Calculated properties

Compound  Symmetry  Functional  Static permittivity, as AMSET was given it  Polar phonon's effective energy [meV]
scandium indium telluride (ScInTe₃)  Cmc2₁  phonons at Γ and the response to a field (r²SCAN+rVV10)  15.0  25
magnesium zinc sulfide (MgZn₂S₃)  Cmc2₁  phonons at Γ and the response to a field (r²SCAN)  7.7  45